Calculated properties

| compound | case | method | remark | result |
|---|---|---|---|---|
| SiMe3Cl adsorbed on amorphous Si3N4 with 4.3 F and 4.3 NH per nm² | intact molecule, surface coverage 0.86 nm^-2 | r²SCAN+rVV10 | one small patch, and a learned potential made the glass; the surface is metastable, as it has a lower form | shortest nonbonded distance from adsorbate Cl to surface H 2.65 Å; largest change in Si-Cl bond length on adsorption 0.024 Å |
| SiMeCl3 adsorbed on Si(111), with one H on each top Si atom | intact molecule, surface coverage 0.87 nm^-2 | r²SCAN+rVV10 | - | shortest nonbonded distance from adsorbate Cl to surface H 3.10 Å; largest change in Si-Cl bond length on adsorption 0.003 Å; largest change in Si-C bond length on adsorption -0.001 Å; largest change in C-H bond length on adsorption 0.000 Å |